Computed values

Calculations on the etch step (*N)2SiF2 + HF(g) + H2O(g) → (*N)SiF3 + *NH + H2O(g) (HF breaking the Si-N back bond, with H2O as the proton's relay; once the site has reacted with 1 HF) on amorphous Si3N4 with NH2 and NH surface densities of 4.3 and 4.3 nm⁻² (fourfold-coordinated Si, initially 1.59/1.60 Å from its F neighbors and 1.71/1.73 Å from its N neighbors, 1.71 Å bond dissociates, 1.16 nm² simulation cell) with rev-vdW-DF2//r2SCAN+rVV10 (remark: r2SCAN+rVV10 missed its lab check on barriers; a proton is already shared or passed in the adsorbed state; its edge-sharing tetrahedra may be unusually reactive; one patch of a glass that a learned potential made; one site of one small amorphous model; the surface is metastable, as it has a lower form) yield an activation barrier relative to the adsorbed reactants of 1.44 eV. With rev-vdW-DF2//r2SCAN+rVV10, we obtain for the reaction O-Mn(C5H5)* + H2O → O-Mn(OH)* + CpH (co-reactant's ligand exchange; following O-H* + MnCp2 → O-Mn(C5H5)* + CpH; the grafted Mn is bonded to one O and one OH of the surface) on α-cristobalite SiO2(101) with 4.9 single silanols per nm² (1.63 nm² cell) (remark: r2SCAN+rVV10 missed its lab check on barriers; a lower path may exist; the reference surface isn't in its lowest form; the reference surface relaxed to a lower form) an activation barrier relative to the adsorbed state of 0.58 eV, a saddle-point energy relative to the separated reactants of -0.09 eV, a reverse reaction barrier relative to the adsorbed product state of 0.57 eV and a max(Ej − Ei) over all states i and later states j of the reaction path, including the desorbed state of 0.75 eV. Calculations on the ligand transfer F* + Al(CH3)3 → CH3* + AlF(CH3)2, which hands CH3 to a top Sc atom (originally bonded to 6 F) on ScF3(100) at its sixfold site (1.62 nm² cell) with ωB97M-V//r2SCAN+rVV10 (remark: r2SCAN+rVV10 missed its lab check on barriers; a higher saddle may lie on the way; a lower path may exist) yield an activation barrier relative to the adsorbed state of 0.53 eV, a transition-state energy vs. reactants at infinite separation of -1.38 eV, an activation energy of the reverse reaction, measured from the adsorbed products of 0.62 eV and a largest cumulative energy rise from any state to a later one on the reaction and desorption pathway of 2.49 eV. Calculations on the etch step (*Ge)(*Si)GeF2 + HF(g) → (*Ge)GeF3 + *SiH (HF breaking the Ge-Si back bond; once the site has reacted with 1 HF) on H-terminated Si0.5Ge0.5(100)-(2×1) with one H per dimer atom (reacting Ge with initial Ge–F 1.75, 1.77 Å, Ge–Si 2.39 Å and Ge–Ge 2.43 Å, 2.39 Å bond cleaved, 1.22 nm² supercell) with RPBE//r2SCAN+rVV10 (remark: r2SCAN+rVV10 missed its lab check on barriers; one random arrangement of the alloy) yield an activation barrier relative to the adsorbed reactants of 1.84 eV, a relative TS energy (separated reactants = 0) of 1.78 eV and a backward barrier of 1.69 eV. Calculations on the reaction O-AlH2(NEtMe2)* + H2O → O-AlH(OH)(NEtMe2)* + H2 (co-reactant's ligand exchange; following O-H* + AlH3(NEtMe2) → O-AlH2(NEtMe2)* + H2; the grafted Al is bonded to one O and one OH of the surface) on hydroxylated α-Al2O3(0001), with 15.3 bridging OH per nm² (1.37 nm² cell) with r2SCAN+rVV10 (remark: this method missed its lab check on barriers; other bonds change too) yield an activation barrier relative to the adsorbed state of 0.59 eV, a saddle-point energy relative to the separated reactants of -0.11 eV and a reverse reaction barrier relative to the adsorbed product state of 1.32 eV. Calculations on the reaction Zn(CH3)2(g) → ZnCH3* + CH3* (dissociative adsorption; ZnCH3 goes to the As atom and CH3 to the Ga atom) at two bonded surface atoms (bare Ga and bare As) on clean GaAs(111)A-2×2 (1.66 nm² cell) with RPBE//r2SCAN+rVV10 (remark: r2SCAN+rVV10 missed its lab check on barriers; a lower path may exist) yield an activation barrier relative to the adsorbed state of 0.31 eV, a saddle-point energy relative to the separated reactants of 0.57 eV, a reverse activation barrier Ea(rev) of 1.12 eV and a ΔE‡_overall, largest rise from any state to a subsequent one of 0.57 eV. With HSE06-D3(BJ)//r2SCAN+rVV10, we obtain for the ligand transfer O* + CF4 → O-CF3* + F*, which hands F to a top Hf atom (originally bonded to 5 O) on bare amorphous HfO2 (1.19 nm² cell) (remark: not checked against measurements; a lower path may exist; one patch of a glass that a learned potential made) an activation barrier relative to the adsorbed state of 1.92 eV, a transition-state energy vs. reactants at infinite separation of 1.58 eV, a barrier height for the reverse reaction of 3.60 eV and a max_(i<j) (Ej − Ei) along the reaction path of 1.92 eV. Calculations on the reaction As (adatom) + Si (top layer) → As (top layer) + Si (adatom) (an adatom's exchange into the top layer) on clean Si(001)-(2×1) surface, εxx = εyy = −3.0% (2.22 nm² supercell) with RPBE//r2SCAN+rVV10 (remark: not checked against measurements; a bare dimer is flat rather than buckled in some state) yield a forward barrier, highest climb from a minimum to a saddle point of 1.01 eV and a barrier of the reverse reaction, largest rise from a local minimum to a saddle point of 1.07 eV. Calculations on the reaction NH3(g) + CH3* → NH2* + CH4(g) (exchange with a surface group; the molecule's H atom bonds to the surface group's C atom, and the rest of the molecule stays on the surface) at a surface Ga atom on otherwise H-covered Al0.5Ga0.5N(0001) (H on three top atoms in four, a neighbouring Ga bears H, 1.02 nm² cell) with r2SCAN+rVV10 (remark: not checked against measurements; one random arrangement of the alloy) yield an energy barrier relative to the adsorbed reactants of 1.52 eV, a relative energy of the TS (separated reactants = 0) of -0.92 eV and a reverse barrier height measured from the adsorbed product state of 0.58 eV. Calculations on the reaction O-Sn(OMe)3* + H2O → O-Sn(OH)(OMe)2* + MeOH (co-reactant's ligand exchange; following O-H* + Sn(OMe)4 → O-Sn(OMe)3* + MeOH; the grafted Sn is bonded to one O and one OH of the surface) on hydroxylated ZnO (wurtzite) (0001), 5.6 bridging OH/nm^2 (1.08 nm² supercell) with ωB97M-V//r2SCAN+rVV10 (remark: r2SCAN+rVV10 missed its lab check on barriers; a higher saddle may lie on the way; the barrier may be largely the molecule's release from another site; the polar slab has an unscreened field) yield an activation barrier relative to the adsorbed state of 0.94 eV, a saddle-point energy relative to the separated reactants of -0.24 eV, a reverse reaction barrier relative to the adsorbed product state of 0.41 eV and a max(Ej − Ei) over all states i and later states j of the reaction path, including the desorbed state of 1.17 eV. With rev-vdW-DF2//r2SCAN+rVV10, we obtain for the etch step *GaCl + HF(g) → *GaCl-F + H (on 1 N) (HF splitting its H-F bond) on GaN(0001) with three Cl for every four top Ga atoms (initial Ga site coordination: 3 N at 1.94/1.95/1.97 Å + 1 Cl at 2.17 Å, A_cell = 1.05 nm²) (remark: not checked against measurements; a barrierless path may exist; a higher saddle may lie on the way; the polar slab has an unscreened field; the saddle covers only a later part of the step) an activation barrier relative to the adsorbed state of 1.50 eV, a transition-state energy vs. reactants at infinite separation of 1.22 eV and a max_(i<j) (Ej − Ei) along the reaction path of 1.50 eV. With r2SCAN+rVV10, we obtain for the reaction AsH2C(CH3)3(g) + Cl* → AsHC(CH3)3* + HCl(g) (exchange with a surface group; the molecule's H atom bonds to the surface group's Cl atom, and the rest of the molecule stays on the surface) at a surface In atom on otherwise bare InP(111)A-(2 × 2) surface (next to an H-covered P atom, in-plane cell area 1.80 nm²) (remark: not checked against measurements) an activation barrier relative to the adsorbed state of 1.35 eV, a saddle-point energy relative to the separated reactants of 0.42 eV, a reverse reaction barrier relative to the adsorbed product state of 0.01 eV and a max(Ej − Ei) over all states i and later states j of the reaction path, including the desorbed state of 1.62 eV.